First-principles data

* MoP in P-6m2, Ru on P's site: r²SCAN partial charge on ruthenium from Bader analysis -0.44 e, Ru site moment, m(Ru) 0.0 μ_B, trace of the relaxation volume tensor 5.5 Å³, minimum Ru-Mo distance 2.54 Å, minimum Ru-P distance 3.11 Å
* an O vacancy with added NH near the interface of amorphous Al2O3 on amorphous InGaZnO4, 5.1 Å into the amorphous Al2O3 from interface 1: TASK (remark: one site in one model; one charge is only metastable; the glass itself may hold the carrier; the same calculation in HSE06 missed its lab check) +2/0 CTL referenced to the VBM of amorphous InGaZnO4 -0.07 eV